First-principles data

HSE06 gives a substitutional C impurity at the O site in monoclinic hafnium(IV) oxide (charge +3, spin 1/2, on the O site with 3 Hf at a mean 2.08 Å, about C1 symmetry, nucleus: O with 1 C at 1.40 Å and 3 Hf at 2.19 to 2.60 Å, 1.4 Å from the atom with the most spin) a PAW-sphere p spin population of the atom of 0.061 electrons. scalar-relativistic r²SCAN gives an isolated pair of neutral Re and Bi atoms (lowest electronic state found) a relative energy E_rel of the second-lowest vs. the lowest electronic configuration found at 2.2 Å of 0.20 eV and a relative energy E_rel of the second-lowest vs. the lowest electronic configuration found at 2.4 Å of 0.01 eV. r²SCAN+rVV10 gives polar Pca2₁ HfO2 containing Mg on 3.12% of cation sites together with compensating O-site vacancies on 1.56% of O sites ((111) film, +2% biaxial strain, Hf31MgO63 SQS cell, homogeneous polarization switching via the tetragonal phase) (remark: not checked against measurements; the tetragonal structure is distorted) a ferroelectric switching energy barrier of 50.6 meV per formula unit, an end-point energy difference of the switching path (final minus initial) at fixed dopant arrangement of 6.8 meV per formula unit, a spontaneous polarization P_s (half the switched charge along c) of 45.1 μC/cm² and an out-of-plane spontaneous polarisation of 25.7 μC/cm². PBEsol + Boltzmann transport with a constant mean free path predicts that NiSb3 in Im-3, No. 204 (r²SCAN geometry) (remark: the same calculation in r2SCAN missed its lab check) has an initial slope dρ_H/dB of the ordinary Hall resistivity at 295 K (negative if electron-like) of -7.16 ×10⁻¹⁰ m³/C. r²SCAN+rVV10 predicts that SiPh(OMe)3 adsorbed on bare α-MoO3(010) (0.77 intact molecules per nm²) (remark: not checked against measurements) has an adsorption energy (negative if bound) of -0.58 eV. r²SCAN predicts that ZrO2:Te (Pca2₁, Te on 6.25% of cation sites) (cell relaxed to zero stress, single Zr30Te2O64 SQS, all units switched together via the tetragonal structure) (remark: not checked against measurements) has a ferroelectric switching energy barrier of 57.9 meV per formula unit, an end-point energy difference of the switching path (final minus initial) at fixed dopant arrangement of 3.1 meV per formula unit and a spontaneous polarization P_s (half the switched charge along c) of 47.9 μC/cm². RPBE//r²SCAN+rVV10 predicts that the reaction Al* + 3 F* + Hhfac(g) → Al vacancy + AlF2(hfac)(g) + HF(g) at a top Al atom (originally bonded to 3 F and 3 O) on fluorine-passivated α-Al2O3(0001) with 10.2 fluorine atoms per nm² (after surface restructuring, in a cell of 1.37 nm²) (remark: r2SCAN+rVV10 missed its lab check on which materials etch; the starting site has a lower form; the surface has many rebuilt forms, and lower ones may exist) has an overall energy of reaction per atom etched of 2.19 eV. r²SCAN predicts that an In atom (neighbours O at 2.11, 2.14, 2.14, 2.23 and 2.25 Å; nearest metal In at 2.96 Å; 3.76 Å from the defect) at an O vacancy (charge +2; the missing O was bonded to 4 In and 1 Ga; nearest metals Ga at 2.2 Å, In at 2.2 Å, In at 2.4 Å, In at 2.5 Å and In at 2.6 Å) in amorphous In-Ga oxide (In:Ga = 3:1) (remark: not checked against measurements; a learned potential made the glass; includes a lasting rearrangement of the glass; without the cell's charged background, about 0.2 eV higher per unit of positive charge; with the core hole its sign may differ) has an initial-state ΔBE(In 1s) vs. the In mean in the defect-free film of 0.57 eV and an In 1s binding energy shift in the initial-state approximation, relative to the same atom without the defect of 0.60 eV. rev-vdW-DF2//r²SCAN+rVV10 gives the reaction OH(surface) + 1/2 Cl2(g) → Cl(surface) + 1/2 O2(g) + 1/2 H2(g) on OH-terminated β-Ga2O3(010) (5.8 terminal and 5.8 bridging groups per nm²) after exchange of 0.7 OH groups per nm² for chlorine (lateral cell area of 1.37 nm²) (remark: not checked against measurements) a mean differential reaction energy over the range from zero to this coverage of 1.01 eV. DD-r²SCAN predicts that a defect pair of a C interstitial and a substitutional Ga atom in diamond cubic elemental silicon (M_tot = 1 μ_B at q = 0, M_tot = 0 μ_B at q = -1, metastable state at q = -1) has an E(−/0) - E_VBM of 1.03 eV and an E_CBM - E(−/0) of 0.12 eV. RPBE//rev-vdW-DF2 gives the reaction tmm* → CH2C(CH)CH2* + H* on Si-terminated tetragonal WSi2(112) (tmm: trimethylenemethane) (remark: not checked against measurements) a reaction energy with each species adsorbed separately of 0.32 eV. binary-encounter-Bethe (BEB) theory on Hartree-Fock orbitals with an ωB97M-V threshold predicts that gaseous Pt(cod) (name: (1,5-cyclooctadiene)platinum) (remark: not checked against measurements; Hartree-Fock's electronic state may differ from DFT's) has a peak total electron-impact ionisation cross-section of 27.0 Å² and a position of the maximum in the electron ionisation cross-section of 72 eV. transition-state theory on ωB97M-V//r²SCAN+rVV10 gives the reaction O-H* + Hf(NEtMe)4 → O-Hf(NEtMe)3* + HNEtMe (Hf(NEtMe)4 = tetrakis(ethylmethylamido)hafnium) at a full inhibitor layer of acetic acid (bound by AcOH + OH* → C2H3O2* + H2O; 3.4 per nm²), less one molecule per cell, on amorphous SiO2 with 4.1 OH per nm² (1.45 nm² cell, gas at 10 Pa) (remark: not checked against measurements; from a constrained structure, not a true saddle; one patch of a glass that a learned potential made; the separated products may be too high; the slab has a lower form; with estimated vibrations) a log10 of the net turnover frequency in s⁻¹ at 150 °C, neglecting competing reactions of 1.5, a log10 of the net turnover frequency in s⁻¹ at 250 °C, neglecting competing reactions of -0.3 and a log10 of the net turnover frequency in s⁻¹ at 350 °C, neglecting competing reactions of -1.5. HSE06 on r²SCAN geometries predicts that an In atom (bonded to 6 O; 3.64 Å from the defect) at an O vacancy holding one H (charge -1; as H on metal; the missing O was bonded to 2 In and 1 Zn; nearest metals In at 1.9 Å, Zn at 2.2 Å, In at 2.2 Å, Ga at 3.3 Å and Ga at 3.6 Å) in non-crystalline InGaZnO4 (remark: such values missed their lab check, which had only other elements; a learned potential made the glass; it may ionize in a larger cell; metals trap two of the electrons, and in HSE06 such forms are almost never as stable as charge +1; includes a lasting rearrangement of the glass) has a ¹¹⁵In NMR quadrupolar coupling parameter C_Q of -212 MHz. ωB97M-V//ωB97X-D3(BJ) predicts that the gas-phase dissociation AlH2(vinyl)⁺ → AlH2 + C2H3⁺ (remark: not checked against measurements) has an energy of dissociation at 0 K of 3.11 eV. HSE06 gives polar Pca2₁ ZrO2 with cation-site Y and anion-site F fractions of 12.5% and 6.25% respectively (stress-free, Zr28Y4O60F4 SQS supercell, one configuration) (remark: not checked against measurements) an a-axis length of 5.295 Å, a lattice constant b of 5.098 Å and a unit-cell parameter c of 5.138 Å.